Computed values

La4Cu3MoO12 (P21/m), (100) surface, ending in 4 O over 2 Cu
functional: r2SCAN meta-GGA
Cu magnetic moment (topmost sites, within atomic spheres): 0.55 μB

alpha-Al2O3 (R-3c), Ga on Al's site next to interstitial O
functional: HSE06 hybrid DFT
remark: some electrons of Ga_Al–O_i(-4) may be the host's own; Ga_Al–O_i(-4) may not be converged; shallow levels aren't counted
minimum stable defect charge q: -4 e

C16H26Cu2N4O12 (P-1), (001) surface, ending in H (out of H2O) over CN and CH3, from the bulk band edges
functional: HSE06 hybrid DFT
ionization potential: 7.07 eV

AlAuSc (No. 190), (0001) slab, top layer Sc3Au, then Au
functional: r2SCAN meta-GGA
WF: 3.15 eV

B2S4Sr (No. 14), (001) slab, top layer Sr, then BS, from the bulk band edges
functional: r2SCAN meta-GGA
ionization potential: 5.51 eV

yttrium carbodiimide (Y2(CN2)3) (No. 12), neutral Y vacancy (V_Y), Y-rich conditions
functional: r2SCAN meta-GGA
unrelaxed defect formation energy: 12.69 eV

zinc cyanamide (ZnCN2) (No. 122), Cu substitutional on Zn (Cu_Zn)
functional: r2SCAN with HSE06 band edges
number of singly occupied orbitals in the +1 charge state: 2
number of singly occupied orbitals in the 0 charge state: 1
number of singly occupied orbitals in the -1 charge state: 0.00

O6Sc3Y (No. 11), Zr substitutional on Sc (Zr_Sc), at (0.68, 0.25, 0.01) on a 2e lattice site
functional: HSE06 hybrid DFT
(+/0) level relative to the valence band maximum: 4.23 eV
(+/0) level's depth below the conduction band minimum: 0.04 eV

N2O3Zr3 (No. 8), N vacancy (V_N), Wyckoff site 2a, (x, y, z) = (0.56, 0, 0.36), atomic chemical potentials minimizing the defect formation energy
functional: r2SCAN with HSE06 band edges
remark: further charges may be stable
defect formation energy ΔHD,q (q = +3, EF = EV): -4.19 eV
defect formation energy ΔHD,q (q = +2, EF = EV): -2.50 eV
defect formation energy ΔHD,q (q = +1, EF = EV): -0.29 eV

beta-Ga2O3 (C2/m), As on O's site, site 4i at 0.5 0 0.76
functional: r2SCAN with HSE06 band edges
remark: further charges may be stable
number of singly occupied orbitals in the +3 charge state: 0.00
number of singly occupied orbitals in the +1 charge state: 0.00
number of singly occupied orbitals in the 0 charge state: 1
number of singly occupied orbitals in the -1 charge state: 0.00

LaCuxRh1−xGe2 (x = 0.25) (No. 63), random substitutional alloy
functional: r2SCAN meta-GGA
V/N: 20.5 A^3/atom

scandium fluoride (ScF3) (No. 221), Al substitutional on Sc (Al_Sc)
functional: r2SCAN with HSE06 band edges
number of singly occupied orbitals in the +1 charge state: 1
number of singly occupied orbitals in the 0 charge state: 0.00